{"compound": "m-HfO2", "system": "vacancy–S defect pair (V(Hf)–S(O)), charge -1, spin 1/2, on the O site with 3 Hf at a mean 2.08 Å, about C1 symmetry, nucleus: Hf with 6 O at 1.96 to 2.24 Å and 1 S at 2.77 Å, 2.77 Å from the atom with the most spin", "method": "r²SCAN on HSE06 geometries", "remark": "this charge is never the stable one; the isotropic part lacks core polarization", "isotropic component of the ¹⁷⁷Hf hyperfine tensor [MHz]": 3.56, "¹⁷⁷Hf anisotropic hyperfine parameter b (A∥ = a + 2b) [MHz]": 0.57}
{"compound": "HfZrO4", "space_group": "Pc", "system": "Ta on Hf's site next to a vacancy of O, polar orthorhombic phase, Hf and Zr in alternate (001) planes, charge 0, spin 1/2, on the O site with 2 Hf and 2 Zr at a mean 2.19 Å, about C1 symmetry, nucleus: Hf with 6 O at 2.02 to 2.23 Å, 3.52 Å from the atom with the most spin", "method": "HSE06", "remark": "hardly checked against measurements for such a metal; the isotropic part lacks core polarization", "isotropic component of the ¹⁷⁷Hf hyperfine tensor [MHz]": -8.12, "¹⁷⁷Hf anisotropic hyperfine parameter b (A∥ = a + 2b) [MHz]": 0.51}
{"compound": "theta-Al2O3", "space_group": "C2/m, No. 12", "system": "Si–Hf defect pair (Si(Al)–Hf(Al)), charge +1, spin 1/2, on the Al site with 4 O at a mean 1.77 Å and the Al site with 6 O at a mean 1.93 Å, about Cs symmetry, nucleus: Hf with 6 O at 2.03 to 2.25 Å, part of the defect and with the most spin", "method": "HSE06", "remark": "hardly checked against measurements for such a metal; this charge is never the stable one; the orbital term is left out, and may be large; the isotropic part lacks core polarization", "isotropic component of the ¹⁷⁷Hf hyperfine tensor [MHz]": 232, "¹⁷⁷Hf anisotropic hyperfine parameter b (A∥ = a + 2b) [MHz]": -11.1}